HSE06@PBE gives the point defect As_O in α-gallium oxide (space group R-3c, rhombohedral) (8.33% As-doped) a theoretical electronic gap between occupied and empty levels of 0.934 eV, a net magnetic moment of the simulation cell (spin only) of 1 μ_B and a max. atomic spin moment m_s of 0.275 μ_B. r2SCAN+rVV10 gives the point defect Sn_As (3-fold site) in arsenic trisulfide (space group C2/m, monoclinic) (25% Sn-doped) a theoretical electronic gap between occupied and empty levels of 0.000 eV. LDA gives the point defect V_Mo (q = 0) (next to 3 S and 3 Te) in Mo2STe3 (space group P3m1, trigonal) (24-atom host supercell) a theoretical electronic gap between occupied and empty levels of 0.000 eV. PBE predicts that the point defect As_Ga (q = 0) (site 3 of 3) in AlAs6Ga5 (space group R3, rhombohedral) (48-atom host supercell) has a theoretical electronic gap between occupied and empty levels of 0.000 eV. revTPSS gives the point defect Al_Si in O4SiSn (space group Pc, monoclinic) (substituted fraction x = 1/4) a theoretical electronic gap between occupied and empty levels of 1.375 eV. PBE gives the point defect In_As (q = 0) (next to 2 Al and 2 Ga) in AlAs4GaIn2 (space group Pmm2, orthorhombic) (32-atom host supercell) a theoretical electronic gap between occupied and empty levels of 0.000 eV. HSE06 predicts that the point defect Ga_Mn in rutile-type manganese(II) fluoride (substituted fraction x = 1/8) has a theoretical electronic gap between occupied and empty levels of 0.989 eV, a net magnetic moment of the simulation cell (spin only) of 4.001 μ_B and a max. atomic spin moment m_s of 4.635 μ_B. r²SCAN predicts that the point defect C_N (next to 1 Al and 3 In) in AlInN2 (space group P3m1, trigonal) (25% C-doped) has a theoretical electronic gap between occupied and empty levels of 0.000 eV.